Relaxed structures from a DFT study of OH adsorbed on Al/Rh-terminated RhAl(110) precovered with 6.9 Al(CH3) per nm²

They can include metastable forms and reference structures, such as a clean host or a free molecule. Learned potentials proposed many of the starting structures, and made any amorphous part.

A slab (Al39C7H22ORh32), relaxed in rev-vdW-DF2 with the first 32 atoms held:
101
Lattice="10.3569 0 0 -3.4523 9.7646 0 0 0 25" pbc="T T F"
Rh 0.863 1.221 6
Al 3.452 1.221 6
Rh 6.042 1.221 6
Al 8.631 1.221 6
Al 0 3.662 6
Rh 2.589 3.662 6
Al 5.178 3.662 6
Rh 7.768 3.662 6
Rh -0.863 6.103 6
Al 1.726 6.103 6
Rh 4.315 6.103 6
Al 6.905 6.103 6
Al -1.726 8.544 6
Rh 0.863 8.544 6
Al 3.452 8.544 6
Rh 6.042 8.544 6
Al 0 0 8.114
Rh 2.589 0 8.114
Al 5.178 0 8.114
Rh 7.768 0 8.114
Rh -0.863 2.441 8.114
Al 1.726 2.441 8.114
Rh 4.315 2.441 8.114
Al 6.905 2.441 8.114
Al -1.726 4.882 8.114
Rh 0.863 4.882 8.114
Al 3.452 4.882 8.114
Rh 6.042 4.882 8.114
Rh -2.589 7.324 8.114
Al 0 7.324 8.114
Rh 2.589 7.324 8.114
Al 5.179 7.324 8.114
Rh 0.862 1.215 10.243
Al 3.45 1.219 10.21
Rh 6.066 1.202 10.211
Al 8.629 1.222 10.221
Rh 7.79 3.648 10.214
Al 0.008 3.667 10.222
Rh 2.581 3.683 10.215
Al 5.167 3.672 10.203
Rh -0.87 6.112 10.238
Al 1.737 6.096 10.239
Rh 4.293 6.104 10.217
Al 6.903 6.104 10.217
Al -1.725 8.544 10.243
Rh 0.851 8.547 10.235
Al 3.451 8.534 10.222
Rh 6.047 8.546 10.245
Al 10.344 0.011 12.333
Rh 4.305 2.41 12.263
Al 1.758 2.458 12.281
Al 6.822 2.501 12.327
Al -1.718 4.873 12.325
Rh 6.057 4.905 12.281
Al 0.008 7.32 12.341
Al 5.17 7.287 12.288
Al 1.737 9.758 12.32
Rh 7.766 0.014 12.43
Rh 9.481 2.439 12.427
Rh 0.874 4.889 12.409
Rh 2.586 7.317 12.407
Rh -2.582 7.327 12.473
Rh -0.863 9.764 12.477
Al 3.564 4.779 12.835
Al 3.622 1.383 14.3
Al 0.134 3.579 14.332
Al 6.828 5.918 14.297
Al 3.563 8.454 14.33
Al 8.416 1.375 14.357
Al -1.823 8.621 14.401
Al 1.732 6.098 14.467
O 3.186 4.952 14.738
H 3.924 5.053 15.365
C 0.843 6.72 16.132
C 3.943 1.559 16.236
C 7.953 1.705 16.249
C 6.697 5.599 16.242
H -0.187 6.332 16.204
H 0.776 7.82 16.178
C 0.49 3.358 16.266
C 3.853 8.181 16.273
C -2.212 8.862 16.32
H 4.74 2.301 16.406
H 7.089 9.172 16.425
H 6.957 1.301 16.483
H 0.512 2.291 16.54
H 7.932 2.787 16.451
H 1.46 3.801 16.538
H 6.113 4.686 16.451
H 3.774 7.125 16.573
H 4.844 8.546 16.583
H 4.26 0.609 16.698
H 7.698 5.444 16.68
H 3.045 1.903 16.773
H 6.237 6.437 16.788
H -1.591 9.637 16.791
H -0.282 3.837 16.888
H -2.089 7.935 16.898
H 3.106 8.734 16.865
H 8.666 1.255 16.957
H 1.371 6.393 17.043

A slab (Al39C7H22ORh32), relaxed in rev-vdW-DF2 with the first 32 atoms held:
101
Lattice="10.3569 0 0 -3.4523 9.7646 0 0 0 25" pbc="T T F"
Rh 0.863 1.221 6
Al 3.452 1.221 6
Rh 6.042 1.221 6
Al 8.631 1.221 6
Al 0 3.662 6
Rh 2.589 3.662 6
Al 5.178 3.662 6
Rh 7.768 3.662 6
Rh -0.863 6.103 6
Al 1.726 6.103 6
Rh 4.315 6.103 6
Al 6.905 6.103 6
Al -1.726 8.544 6
Rh 0.863 8.544 6
Al 3.452 8.544 6
Rh 6.042 8.544 6
Al 0 0 8.114
Rh 2.589 0 8.114
Al 5.178 0 8.114
Rh 7.768 0 8.114
Rh -0.863 2.441 8.114
Al 1.726 2.441 8.114
Rh 4.315 2.441 8.114
Al 6.905 2.441 8.114
Al -1.726 4.882 8.114
Rh 0.863 4.882 8.114
Al 3.452 4.882 8.114
Rh 6.042 4.882 8.114
Rh -2.589 7.324 8.114
Al 0 7.324 8.114
Rh 2.589 7.324 8.114
Al 5.179 7.324 8.114
Rh 0.862 1.215 10.243
Al 3.45 1.219 10.211
Rh 6.066 1.202 10.211
Al 8.63 1.222 10.221
Rh 7.79 3.648 10.214
Al 0.009 3.667 10.222
Rh 2.581 3.683 10.215
Al 5.167 3.672 10.203
Rh -0.87 6.112 10.238
Al 1.737 6.096 10.239
Rh 4.293 6.105 10.217
Al 6.903 6.104 10.217
Al -1.725 8.544 10.243
Rh 0.851 8.547 10.235
Al 3.451 8.534 10.222
Rh 6.047 8.546 10.246
Al 10.344 0.011 12.334
Rh 4.305 2.41 12.263
Al 1.758 2.458 12.281
Al 6.822 2.501 12.326
Al -1.718 4.873 12.325
Rh 6.056 4.905 12.281
Al 0.009 7.32 12.34
Al 5.17 7.287 12.287
Al 1.737 9.758 12.321
Rh 7.766 0.014 12.43
Rh 9.481 2.439 12.428
Rh 0.874 4.889 12.409
Rh 2.586 7.317 12.407
Rh -2.582 7.327 12.474
Rh -0.862 9.763 12.477
Al 3.564 4.779 12.838
Al 3.622 1.385 14.3
Al 0.134 3.58 14.332
Al 6.828 5.917 14.296
Al 3.564 8.454 14.329
Al 8.415 1.375 14.357
Al -1.82 8.62 14.402
Al 1.731 6.099 14.467
O 3.183 4.952 14.74
H 3.92 5.055 15.368
C 0.838 6.725 16.129
C 3.938 1.566 16.236
C 7.947 1.706 16.248
C 6.69 5.587 16.239
H -0.195 6.345 16.194
H 0.78 7.826 16.175
C 0.484 3.361 16.268
C 3.856 8.18 16.271
C -2.208 8.865 16.321
H 4.726 2.317 16.407
H 6.113 4.666 16.436
H -3.232 9.272 16.416
H 6.946 1.311 16.475
H 0.501 2.295 16.544
H 7.935 2.788 16.452
H 1.454 3.802 16.543
H 3.764 7.125 16.573
H 4.854 8.531 16.577
H 4.266 0.621 16.7
H 7.689 5.44 16.685
H 3.037 1.9 16.774
H 6.216 6.417 16.786
H -1.527 9.575 16.812
H -0.288 3.844 16.887
H -2.179 7.923 16.887
H 3.118 8.743 16.865
H 8.652 1.247 16.959
H 1.356 6.392 17.043

A slab (Al39C7H22ORh32), relaxed in rev-vdW-DF2 with the first 32 atoms held:
101
Lattice="10.3569 0 0 -3.4523 9.7646 0 0 0 25" pbc="T T F"
Rh 0.863 1.221 6
Al 3.452 1.221 6
Rh 6.042 1.221 6
Al 8.631 1.221 6
Al 0 3.662 6
Rh 2.589 3.662 6
Al 5.178 3.662 6
Rh 7.768 3.662 6
Rh -0.863 6.103 6
Al 1.726 6.103 6
Rh 4.315 6.103 6
Al 6.905 6.103 6
Al -1.726 8.544 6
Rh 0.863 8.544 6
Al 3.452 8.544 6
Rh 6.042 8.544 6
Al 0 0 8.114
Rh 2.589 0 8.114
Al 5.178 0 8.114
Rh 7.768 0 8.114
Rh -0.863 2.441 8.114
Al 1.726 2.441 8.114
Rh 4.315 2.441 8.114
Al 6.905 2.441 8.114
Al -1.726 4.882 8.114
Rh 0.863 4.882 8.114
Al 3.452 4.882 8.114
Rh 6.042 4.882 8.114
Rh -2.589 7.324 8.114
Al 0 7.324 8.114
Rh 2.589 7.324 8.114
Al 5.179 7.324 8.114
Rh 0.877 1.197 10.25
Al 3.443 1.183 10.201
Rh 6.075 1.197 10.171
Al 8.646 1.222 10.21
Al 0.01 3.662 10.232
Rh 2.572 3.681 10.212
Al 5.184 3.715 10.196
Rh 7.798 3.658 10.212
Rh -0.835 6.081 10.224
Al 6.884 6.081 10.218
Al -1.711 8.543 10.246
Al 3.449 8.536 10.238
Rh 6.029 8.564 10.197
Al 1.725 6.099 10.271
Rh 4.246 6.124 10.267
Rh 0.861 8.53 10.277
Rh 4.315 2.417 12.147
Rh 7.757 7.339 12.248
Al 5.255 0.091 12.3
Al 1.77 2.401 12.281
Al 6.839 2.474 12.274
Rh 6.076 4.84 12.266
Al 5.254 7.322 12.278
Rh 7.819 0.028 12.382
Rh 9.486 2.435 12.398
Rh 0.897 4.814 12.447
Al 8.582 4.919 12.417
Al -0.061 7.218 12.384
Al -3.399 9.745 12.414
Rh 2.573 7.4 12.535
Al 3.48 4.829 12.624
Rh -0.778 9.754 12.626
O 4.54 4.901 14.12
Al 8.366 1.431 14.323
Al 3.634 1.691 14.305
Al 0.145 3.472 14.361
Al -1.846 8.007 14.401
Al 3.753 8.481 14.374
Al 1.473 6.084 14.466
Al 0.769 8.627 14.507
H 4.639 5.748 14.59
H 3.514 3.503 16.018
C 7.66 1.834 16.12
C 3.7 2.427 16.12
H 6.653 1.409 16.219
H 7.568 2.926 16.241
C 4.48 8.208 16.194
C 0.274 3.02 16.281
C -2.246 7.976 16.341
H 5.427 8.752 16.317
H 0.187 1.931 16.431
C 1.867 5.862 16.4
H 4.69 7.143 16.391
C 1.076 9.181 16.42
H 4.722 2.324 16.517
H 7.271 7.294 16.54
H 2.462 4.96 16.591
H 5.33 0.124 16.652
H 1.222 3.342 16.72
H -2.525 8.974 16.718
H 3.002 1.99 16.846
H 2.44 6.71 16.79
H 0.132 9.617 16.774
H 8.27 1.447 16.949
H -0.537 3.495 16.855
H -1.383 7.631 16.928
H 0.939 5.783 16.989
H 1.25 8.261 16.992
H 3.794 8.555 16.98

A slab (Al39C7H22ORh32), relaxed in rev-vdW-DF2 with the first 32 atoms held:
101
Lattice="10.3569 0 0 -3.4523 9.7646 0 0 0 25" pbc="T T F"
Rh 0.863 1.221 6
Al 3.452 1.221 6
Rh 6.042 1.221 6
Al 8.631 1.221 6
Al 0 3.662 6
Rh 2.589 3.662 6
Al 5.178 3.662 6
Rh 7.768 3.662 6
Rh -0.863 6.103 6
Al 1.726 6.103 6
Rh 4.315 6.103 6
Al 6.905 6.103 6
Al -1.726 8.544 6
Rh 0.863 8.544 6
Al 3.452 8.544 6
Rh 6.042 8.544 6
Al 0 0 8.114
Rh 2.589 0 8.114
Al 5.178 0 8.114
Rh 7.768 0 8.114
Rh -0.863 2.441 8.114
Al 1.726 2.441 8.114
Rh 4.315 2.441 8.114
Al 6.905 2.441 8.114
Al -1.726 4.882 8.114
Rh 0.863 4.882 8.114
Al 3.452 4.882 8.114
Rh 6.042 4.882 8.114
Rh -2.589 7.324 8.114
Al 0 7.324 8.114
Rh 2.589 7.324 8.114
Al 5.179 7.324 8.114
Rh 0.857 1.238 10.217
Al 3.467 1.213 10.231
Rh 6.066 1.191 10.221
Al 5.184 3.639 10.196
Rh 7.789 3.648 10.208
Al -0.003 3.673 10.233
Rh 2.562 3.688 10.206
Al 1.71 6.104 10.22
Rh 4.303 6.084 10.166
Al 6.903 6.107 10.233
Rh 6.075 8.535 10.222
Rh 0.855 8.566 10.233
Al 3.45 8.551 10.231
Al 8.622 1.213 10.251
Rh -0.878 6.125 10.256
Al -1.723 8.557 10.268
Rh 4.316 2.403 12.25
Al 5.072 7.228 12.236
Al 0.059 0.104 12.35
Al 1.776 2.448 12.314
Rh 6.059 4.87 12.266
Al 8.614 4.904 12.325
Rh 2.547 7.254 12.275
Rh 2.609 0.028 12.423
Al 6.851 2.439 12.382
Rh -0.877 2.492 12.423
Al 3.522 4.814 12.417
Al -0.046 7.37 12.351
Rh 4.397 9.711 12.37
Rh 0.867 4.884 12.454
Rh 7.674 7.343 12.548
Al 1.853 9.674 12.729
Al 1.754 6.285 14.317
Al 8.601 1.259 14.391
Al 3.73 1.397 14.425
Al 0.092 3.609 14.375
Al 6.752 5.794 14.365
Al 5.808 8.502 14.415
Al -1.82 8.818 14.456
O 5.048 0.1 14.622
H 5.845 0.272 15.159
H 4.692 6.352 15.76
C 5.069 7.376 15.921
H 7.94 4.273 16.03
H 6.868 2.167 16.11
H 3.323 3.366 16.057
C 7.22 5.096 16.143
C 7.718 1.467 16.172
C 3.549 2.295 16.172
H 4.169 7.973 16.153
C 0.297 3.393 16.326
C 1.653 6.568 16.26
C -1.365 8.7 16.384
H 1.86 7.624 16.494
H 7.344 0.5 16.554
H 0.335 2.323 16.588
H 6.328 4.677 16.637
H 0.649 6.329 16.643
H -0.294 8.871 16.569
H 4.528 2.222 16.678
H 1.224 3.855 16.688
H 2.802 1.857 16.849
H 7.661 5.846 16.817
H 2.378 5.952 16.815
H 5.711 7.377 16.813
H -1.622 7.707 16.786
H 8.398 1.853 16.945
H -0.539 3.843 16.883
H -1.934 9.446 16.96

A slab (Al39C7H22ORh32), relaxed in rev-vdW-DF2 with the first 32 atoms held:
101
Lattice="10.3569 0 0 -3.4523 9.7646 0 0 0 25" pbc="T T F"
Rh 0.863 1.221 6
Al 3.452 1.221 6
Rh 6.042 1.221 6
Al 8.631 1.221 6
Al 0 3.662 6
Rh 2.589 3.662 6
Al 5.178 3.662 6
Rh 7.768 3.662 6
Rh -0.863 6.103 6
Al 1.726 6.103 6
Rh 4.315 6.103 6
Al 6.905 6.103 6
Al -1.726 8.544 6
Rh 0.863 8.544 6
Al 3.452 8.544 6
Rh 6.042 8.544 6
Al 0 0 8.114
Rh 2.589 0 8.114
Al 5.178 0 8.114
Rh 7.768 0 8.114
Rh -0.863 2.441 8.114
Al 1.726 2.441 8.114
Rh 4.315 2.441 8.114
Al 6.905 2.441 8.114
Al -1.726 4.882 8.114
Rh 0.863 4.882 8.114
Al 3.452 4.882 8.114
Rh 6.042 4.882 8.114
Rh -2.589 7.324 8.114
Al 0 7.324 8.114
Rh 2.589 7.324 8.114
Al 5.179 7.324 8.114
Rh 0.896 1.212 10.221
Rh 6.033 1.243 10.232
Al 8.629 1.228 10.231
Rh 7.793 3.632 10.221
Rh 2.583 3.679 10.217
Al 5.194 3.654 10.231
Rh -0.841 6.089 10.208
Al 1.723 6.114 10.233
Rh 4.288 6.13 10.206
Al 6.911 6.081 10.196
Al -1.728 8.549 10.233
Al 3.436 8.546 10.22
Rh 6.029 8.526 10.166
Al 3.456 1.234 10.268
Al -0.009 3.654 10.252
Rh 0.849 8.566 10.256
Rh 6.042 4.844 12.249
Al 6.799 9.669 12.236
Al 1.786 2.545 12.348
Al 3.503 4.889 12.314
Rh -2.571 7.312 12.266
Al -0.017 7.346 12.325
Rh 4.273 9.696 12.275
Al 5.133 0.047 12.351
Rh -0.78 2.386 12.371
Rh 4.336 2.47 12.423
Rh 0.85 4.933 12.424
Al 8.578 4.88 12.383
Al 5.248 7.255 12.416
Rh 2.496 0.021 12.547
Rh 2.593 7.325 12.455
Al 7.032 2.351 12.733
Al 3.481 8.727 14.317
Al 0.632 1.177 14.414
Al -0.028 3.699 14.392
Al 5.456 3.841 14.425
Al 1.818 6.05 14.376
Al -1.879 8.238 14.367
Al 3.359 1.494 14.456
O 6.773 2.544 14.625
H 7.569 2.718 15.164
H 6.422 8.785 15.753
C 10.253 0.043 15.916
H 5.035 5.818 16.044
H -0.692 6.702 16.017
H 9.354 0.64 16.148
H 8.598 4.604 16.117
C -1.398 7.535 16.139
C -0.91 3.902 16.174
C 5.278 4.752 16.166
C 2.022 5.835 16.327
C 3.382 9.01 16.26
C 3.815 1.386 16.384
H 7.051 0.299 16.495
H 4.891 1.528 16.563
H 9.072 2.935 16.552
H 2.069 4.765 16.588
H -2.289 7.13 16.646
H 2.376 8.78 16.643
H 6.264 4.698 16.662
H 2.945 6.305 16.691
H 0.537 0.04 16.808
H 3.531 0.408 16.802
H -0.937 8.279 16.805
H 4.101 8.386 16.814
H -0.228 4.283 16.948
H 4.545 4.31 16.856
H 1.182 6.278 16.883
H 3.27 2.156 16.95

A slab (Al39C7H22ORh32), relaxed in rev-vdW-DF2 with the first 32 atoms held:
101
Lattice="10.3569 0 0 -3.4523 9.7646 0 0 0 25" pbc="T T F"
Rh 0.863 1.221 6
Al 3.452 1.221 6
Rh 6.042 1.221 6
Al 8.631 1.221 6
Al 0 3.662 6
Rh 2.589 3.662 6
Al 5.178 3.662 6
Rh 7.768 3.662 6
Rh -0.863 6.103 6
Al 1.726 6.103 6
Rh 4.315 6.103 6
Al 6.905 6.103 6
Al -1.726 8.544 6
Rh 0.863 8.544 6
Al 3.452 8.544 6
Rh 6.042 8.544 6
Al 0 0 8.114
Rh 2.589 0 8.114
Al 5.178 0 8.114
Rh 7.768 0 8.114
Rh -0.863 2.441 8.114
Al 1.726 2.441 8.114
Rh 4.315 2.441 8.114
Al 6.905 2.441 8.114
Al -1.726 4.882 8.114
Rh 0.863 4.882 8.114
Al 3.452 4.882 8.114
Rh 6.042 4.882 8.114
Rh -2.589 7.324 8.114
Al 0 7.324 8.114
Rh 2.589 7.324 8.114
Al 5.179 7.324 8.114
Rh 0.884 1.212 10.226
Al 3.453 1.227 10.242
Rh 6.044 1.22 10.185
Al 8.617 1.247 10.241
Al 5.204 3.641 10.206
Rh 7.787 3.646 10.199
Rh 2.576 3.691 10.198
Rh -0.863 6.111 10.237
Al 1.726 6.117 10.237
Rh 4.294 6.115 10.215
Al 6.914 6.083 10.226
Rh 6.05 8.516 10.193
Al 3.438 8.556 10.225
Al -0.009 3.652 10.254
Al -1.731 8.544 10.258
Rh 0.843 8.557 10.253
Al 6.791 9.682 12.249
Al 5.143 0.047 12.338
Rh 4.349 2.418 12.287
Al 1.797 2.561 12.322
Al 3.552 4.832 12.349
Al 8.636 4.809 12.322
Rh 6.079 4.856 12.276
Al 5.169 7.308 12.322
Al -0.006 7.353 12.349
Rh 4.262 9.762 12.29
Rh -0.8 2.395 12.398
Rh 0.875 4.946 12.418
Rh 2.597 7.341 12.45
Rh 2.486 0.017 12.522
Rh 7.764 7.277 12.461
Al 6.93 2.433 13.158
Al 6.763 5.889 14.31
Al 3.496 8.764 14.323
Al 0.667 1.225 14.374
Al 3.421 1.62 14.377
Al -0.015 3.735 14.408
Al 1.937 6 14.366
Al -1.747 8.433 14.482
O 7.011 2.382 14.929
H 6.235 2.718 15.406
H 6.679 8.705 15.82
H -0.066 7.152 15.947
C -3.365 9.762 15.892
H 9.487 0.536 16.032
C 2.425 5.625 16.24
C 6.449 5.739 16.248
C -0.85 7.899 16.157
C 3.913 1.703 16.294
C -0.553 3.981 16.303
C 3.473 8.92 16.281
H 8.878 3.399 16.436
H 2.422 4.536 16.411
H 5.604 5.053 16.426
H 4.796 1.086 16.521
H 3.437 6 16.451
H 7.149 0.198 16.551
H 4.157 2.747 16.557
H -0.749 5.028 16.576
H -0.36 8.759 16.641
H 6.209 6.697 16.736
H 2.488 8.651 16.695
H 0.683 0.12 16.808
H 7.329 5.316 16.757
H 4.217 8.266 16.762
H -1.536 7.446 16.889
H 3.094 1.389 16.959
H 0.208 3.591 16.995
H 1.742 6.076 16.975

A slab (Al39C7H21Rh32), relaxed in rev-vdW-DF2 with the first 32 atoms held:
99
Lattice="10.3569 0 0 -3.4523 9.7646 0 0 0 25" pbc="T T F"
Rh 0.863 1.221 6
Al 3.452 1.221 6
Rh 6.042 1.221 6
Al 8.631 1.221 6
Al 0 3.662 6
Rh 2.589 3.662 6
Al 5.178 3.662 6
Rh 7.768 3.662 6
Rh -0.863 6.103 6
Al 1.726 6.103 6
Rh 4.315 6.103 6
Al 6.905 6.103 6
Al -1.726 8.544 6
Rh 0.863 8.544 6
Al 3.452 8.544 6
Rh 6.042 8.544 6
Al 0 0 8.114
Rh 2.589 0 8.114
Al 5.178 0 8.114
Rh 7.768 0 8.114
Rh -0.863 2.441 8.114
Al 1.726 2.441 8.114
Rh 4.315 2.441 8.114
Al 6.905 2.441 8.114
Al -1.726 4.882 8.114
Rh 0.863 4.882 8.114
Al 3.452 4.882 8.114
Rh 6.042 4.882 8.114
Rh -2.589 7.324 8.114
Al 0 7.324 8.114
Rh 2.589 7.324 8.114
Al 5.179 7.324 8.114
Rh 0.883 1.21 10.228
Al 3.449 1.225 10.235
Rh 6.051 1.224 10.2
Al 8.634 1.229 10.232
Rh 7.789 3.638 10.218
Rh 2.573 3.693 10.198
Al 5.192 3.655 10.198
Rh -0.864 6.107 10.241
Al 1.722 6.115 10.237
Rh 4.293 6.116 10.218
Al 6.915 6.087 10.225
Rh 6.052 8.517 10.199
Al 3.438 8.55 10.226
Al -0.006 3.651 10.255
Al -1.728 8.545 10.259
Rh 0.845 8.559 10.256
Rh 4.328 2.419 12.272
Al 1.791 2.559 12.309
Al 3.545 4.835 12.349
Al 8.643 4.823 12.343
Rh 6.077 4.883 12.28
Al 5.169 7.308 12.325
Al -0.007 7.353 12.348
Rh 4.262 9.736 12.301
Al 6.798 9.68 12.261
Al 5.131 0.038 12.354
Rh -0.792 2.384 12.413
Rh 0.867 4.937 12.429
Rh 2.491 0.026 12.535
Al 6.922 2.434 12.481
Rh 2.585 7.329 12.453
Rh 7.774 7.286 12.464
Al 6.769 5.914 14.312
Al 3.477 8.72 14.318
Al 0.718 1.223 14.394
Al 3.447 1.655 14.387
Al -0.018 3.719 14.421
Al 1.92 5.992 14.374
Al -1.729 8.43 14.488
H 6.728 8.667 15.835
C -3.329 9.73 15.898
H 9.515 0.487 16.031
H -0.091 7.08 15.953
C -0.787 7.912 16.148
C 6.441 5.776 16.25
C 4.016 1.803 16.274
H 8.655 3.517 16.338
C -0.7 3.976 16.275
C 2.387 5.641 16.261
C 3.438 8.971 16.27
H 5.046 1.44 16.415
H 3.48 5.722 16.376
H 7.207 0.228 16.538
H 4.005 2.873 16.541
H 5.952 4.812 16.467
H -0.19 8.752 16.538
H 2.096 4.623 16.562
H -0.788 5.029 16.579
H 5.766 6.575 16.599
H 2.421 8.818 16.666
H 0.712 0.1 16.816
H 4.103 8.267 16.795
H 7.358 5.832 16.853
H -1.465 7.581 16.95
H 3.361 1.278 16.985
H -0.059 3.47 17.013
H 1.925 6.346 16.968
